Within r2SCAN meta-GGA, Zr5N2 (C2/c) is found to have a shear modulus of elasticity of 74 GPa and a Young's modulus E of 192 GPa.
Within r2SCAN with the coupling to phonons, Zr3N2 (R-3c) is found to have a linear specific heat coefficient γ_el (r2SCAN, incl. any SOC correction) of 5.93 mJ/(mol K²).
Within r2SCAN meta-GGA, Mg2Pt2Ga (C2/c) is found to have a volume per atom of 17.5 Å3/atom.
Cs4MgI6 (Im-3m) was studied in r2SCAN+rVV10, where its shear modulus of elasticity equals 6 GPa and its Young's modulus E equals 14 GPa.